DFT (PBEsol) run on Pt3Al7 in #229 (remark: doubtful: it includes the strain energy of another functional's geometry) finished: ΔE_f = -0.71 eV atom⁻¹
DFT-LDA run on Cs4SnS4 in P-43m finished: ΔE_f = -1.27 eV atom⁻¹
PBE+D3(BJ) run on ordered Hf0.5Zr0.5I4 in #3 finished: ΔE_f = -1.25 eV atom⁻¹
PET-OMat-S (machine-learned potential) run on Co3PdSi4 in R3 finished: ΔE_f = -0.50 eV atom⁻¹
PET-OMat-S (machine-learned potential) run on Ba3C in P63/mcm (remark: doubtful: it includes the strain energy of another functional's geometry) finished: ΔE_f = 0.35 eV atom⁻¹
r2SCAN+D3(BJ) run on TaPt2Se6 in #12 finished: ΔE_f = -0.52 eV atom⁻¹
r2SCAN meta-GGA run on ordered Ta0.25Nb0.75Se2 in #10 finished: ΔE_f = -0.79 eV atom⁻¹
WC run on ordered GeS0.75Se0.25 in #166 (remark: doubtful: it includes the strain energy of another functional's geometry) finished: ΔE_f = -0.27 eV atom⁻¹
SevenNet-l3i5 (machine-learned potential) run on TiMo in #221 finished: ΔE_f = -0.28 eV atom⁻¹
DFT (PBE) run on CaOsO3 in #140 finished: ΔE_f = -1.69 eV atom⁻¹
DFT (PBEsol) run on TiMn2NbO8 in #65 (remark: not the ground state) finished: ΔE_f = -2.34 eV atom⁻¹
r2SCAN meta-GGA run on ScAlO3 (scandium aluminate) in #161 finished: ΔE_f = -3.54 eV atom⁻¹
DFT-LDA run on MoReS4 in #187 (remark: doubtful: it includes the strain energy of another functional's geometry) finished: ΔE_f = -0.76 eV atom⁻¹
revPBE run on ordered LiNb0.5Ta0.5O3 in #148, 100% unlike-species pairs, R-3 ordering (remark: doubtful: it includes the strain energy of another functional's geometry) finished: ΔE_f = -2.48 eV atom⁻¹
AM05 run on Hf4Zr2CP5 in #8 (remark: doubtful: it includes the strain energy of another functional's geometry) finished: ΔE_f = -1.24 eV atom⁻¹
WC run on TaP in Fm-3m finished: ΔE_f = -0.48 eV atom⁻¹
optB86b-vdW run on NiAs-type zirconium monotelluride finished: ΔE_f = -0.89 eV atom⁻¹
DFT (PBEsol) run on CaFe2HfO6 in #155 finished: ΔE_f = -2.23 eV atom⁻¹
DFT (PBEsol) run on ThPt2Ge2 in #129 finished: ΔE_f = -0.96 eV atom⁻¹
MACE-MPA-0 (machine-learned potential) run on GaYBN3 in #156 finished: ΔE_f = -0.38 eV atom⁻¹
DFT (PBEsol) run on ordered KTa0.5Nb0.5O3 in #160 finished: ΔE_f = -2.64 eV atom⁻¹
PBE+U run on GdRuB4 in #55 finished: ΔE_f = -0.58 eV atom⁻¹
r2SCAN meta-GGA run on LiSbO2 in P4mm (remark: doubtful: it includes the strain energy of another functional's geometry) finished: ΔE_f = -1.59 eV atom⁻¹
DFT (PBE) run on W7Co in #65 (remark: doubtful: it includes the strain energy of another functional's geometry) finished: ΔE_f = 0.13 eV atom⁻¹